Computed values

We ran hybrid DFT (HSE06) on CsSc5S8 [C2/m] and found that its calculated band gap is 2.54 eV.
When PbSrTeO₆ [P312, trigonal] (at the lattice parameters of SrSnTeO₆) is calculated with DFT-PBEsol, the calculated band gap is 2.17 eV.
We ran DFT-PBEsol on Ag₃Na₂FrSb₂ [R-3m, rhombohedral] and found that its elastic constant C13 is 14.95 GPa, its elastic constant C33 is 9.03 GPa, its elastic constant C44 is 19.05 GPa, its Poisson's ratio (Hill average) is 0.237, its longitudinal speed of sound in a polycrystal is 2.123 km/s and its transverse speed of sound in a polycrystal is 1.247 km/s.
We ran DFT (LDA) on Nb₂YKO₆ [I-42m, tetragonal] and found that its energy of formation is -3.06 eV per atom.
When Ti₂P₂O₉ [P2₁/c, monoclinic] (uniaxial strain ∥ [010]: +1.6%) is calculated with DFT (r2SCAN) (remark: doubtful), the hole mass (harmonic mean over directions) is 7.393 m_e.
When ReMoS₄ [P-3m1, trigonal] (at 0.5 GPa) is calculated with rev-vdW-DF2, the volume is 17.5 Å³ per atom.
We ran HSEsol on C6H3Cl3 [C2/c] (at 2 GPa) and found that its calculated smallest direct gap is 4.373 eV and its hole mass (harmonic mean over directions) is 1.514 m_e.
We ran DFT-PBEsol on Co3AsO8 [R-3m] (at 5 GPa) and found that its volume is 9.9 Å³ per atom.